TaW3 (space group Immm), (101) surface, ending in half a plane of W over W and Ta by DFT-r2SCAN -> work function 4.00 eV